First-principles data

Crystal; Symmetry; System; Theory; DOS near EF (about ±0.4 eV) [states/eV per atom]
ZrSc6S8; Fm-3m, No. 225; Cl replacing S (6-fold site), 1 in 32; hybrid DFT (HSE06); 0.387